Simulation summary

- underdense amorphous InGaZnO4 of density 5.53 g/cm³, O atom (bonded to 1 In, 1 Ga and 1 Zn; 2.44 Å from the defect) at an O vacancy holding one H (charge -1; as H on metal; the missing O was bonded to 1 In and 2 Ga; nearest metals Ga at 1.6 Å, In at 2.3 Å, Ga at 2.6 Å, Zn at 3.5 Å and Ga at 3.5 Å): LAK on r2SCAN geometries (remark: such values missed their lab check; a learned potential made the glass; metals trap two of the electrons, and in HSE06 such forms are almost never as stable as charge +1; includes a lasting rearrangement of the glass) NQCC C_Q for ¹⁷O 4.80 MHz